Calculated properties

HISS gives orthorhombic Cs₂VI₃F (Immm) (uniaxial strain ε = +3% along [010]) a net magnetic moment μ of 0.43 μB per atom.
LDA+U gives tetragonal Er₂SbO₂ (I4/mmm) a net magnetic moment μ of 1.12 μB per atom.
r²SCAN gives L12 CrPd3 (Pm-3m) (+2.25% shear strain between [110] and [001]) (remark: not the ground state) a net magnetic moment μ of 0.80 μB per atom.
In the lab, unstrained PtNi (disordered, Fm-3m) shows a saturation moment per atom of 0.25 μB (disordered, vibrating sample magnetometer). GGA-PBEsol predicts that PtNi (R-3m) (+1% biaxial strain in the (11-20) plane) has a net magnetic moment μ of 0.48 μB per atom.
HSE predicts that CdCuO2 (I-42d) has a net magnetic moment μ of 0.25 μB per atom.
HSEsol predicts that rhombohedral Gd₆TeO₁₂ (R-3) has a net magnetic moment μ of 2.21 μB per atom.
GGA-PBEsol predicts that rhombohedral Hf₂IrCo₃ (R-3m) (remark: doubtful: it relaxed to a cell whose proportions differ from the given one's by over 8%) has a net magnetic moment μ of 0.06 μB per atom.
In the lab, BiCrO3 (C2/c) shows a saturation moment per atom of 0.01 μB (in a saturating field, approximate weak net moment of antiferromagnet, below 120 K). GGA-PBEsol predicts that rhombohedral BiCrO₃ (R3c) has a net magnetic moment μ of 0.00 μB per atom.
MS1 gives Mn2GaBi3 (P-4m2) a net magnetic moment μ of 1.27 μB per atom.
r²SCAN gives L10 PtMn (uniaxial strain ε = +0.8% along [001]) a net magnetic moment μ of 0.00 μB per atom.
r²SCAN gives tetragonal FeZn₃Te₄ (P-42m) a net magnetic moment μ of 0.00 μB per atom.
PBEsol+SOC gives Ca3MnC4 (C2/m) a net magnetic moment μ of 0.25 μB per atom.
r2SCAN+rVV10 predicts that trigonal Fe₂Ga₂S₅ (P-3m1) (uniaxial strain ε = +2.4% along [11-20]) (remark: not the ground state) has a net magnetic moment μ of 0.89 μB per atom.
r²SCAN gives tetragonal Mn₂C (I4/mcm) a net magnetic moment μ of 1.70 μB per atom.
HSE gives NaMnSb (P4/nmm) (-1.5% uniaxial strain along [100]) a net magnetic moment μ of 0.00 μB per atom.
HSE gives MnPt3O6 (Cmmm) (remark: not the ground state) a net magnetic moment μ of 0.50 μB per atom.